Calculated properties

Crystal & Space group & Method & Plasma energy of the free electrons [eV] \\
\hline
Ag₅In₁₂Sn & I422 & r2SCAN, from the optical spectrum & 5.94 \\